Calculated properties

Within r2SCAN, Ga3AlAu2 [Pn-3m, #224] is found to have a formation energy of -0.29 eV/atom.
Within HSE06@PBE, SrCaF4 (11-20) [R-3m, #166] (t_film = 7.9 Å) is found to have an electron affinity of 0.84 eV.
Hg2Zn3S3Se2 [Cm] was studied in Stillinger-Weber (force field), where its atomic volume equals 22.9 A^3/atom.
A neutral Si vacancy in 3C-SiC [F-43m] (54-atom cell, Si-rich) was studied in BLYP+D3(BJ) (remark: doubtful: it includes the strain energy of another functional's geometry), where its E_form equals 7.33 eV.
anti-K2NiF4-type Sr4Sb2O was studied in MACE-MPA-0 (machine-learned potential), where its atomic volume equals 31.0 A^3/atom.
Within MACE-MPA-0 (machine-learned potential), an As-on-Se substitution (site 1 of 3) in Cd2SSe [P3m1, #156] (1 of 9 replaced) is found to have a substitution energy E_sub of 1.38 eV.
Within r2SCAN, a thin film exposing the (001) face of AlPt (about 10 Å thick, with gallium in place of the outermost aluminum) is found to have an E_vac − EF of 4.62 eV.
The (001) surface of diamond cubic Si [Fd-3m] (16.3 Å film, hydrogen-capped) was studied in LDA (remark: doubtful: it includes the strain energy of another functional's geometry), where its surface formation energy with respect to the bulk and H2 molecules equals 0.337 J m⁻².